DFT results

Compound & Case & Theory & Remark & Result \\
\hline
amorphous In-Zn oxide (In:Zn = 5:1) & O atom (bonded to 2 In and 1 Zn at 1.93 to 2.14 Å), defect-free, quenched sample 4 & r2SCAN with semicore states & such values missed their lab check; a learned potential made the glass & ¹⁷O C_Q 1.81 MHz \\
AbC BaC-stacked HfSSe on HfS$_2$, with HfSSe ordered S-Hf-Se from the bottom & site letters run upward, cations lowercase and anions uppercase, layers constrained to equal in-plane lattice constants & HSE06 on r2SCAN+rVV10 geometries & not checked against measurements & valence-band maximum (VBM) at Γ vs. vacuum above the slab -6.285 eV; fraction of the VBM state localized on layer 1 from the bottom 0.00 %; fraction of the VBM state localized on layer 2 from the bottom 100 %; CB edge position (M point) vs. top vacuum level -4.937 eV; layer-projected weight of the conduction band minimum (CBM) on layer 1 from the bottom 90 %; layer-projected weight of the conduction band minimum (CBM) on layer 2 from the bottom 10 % \\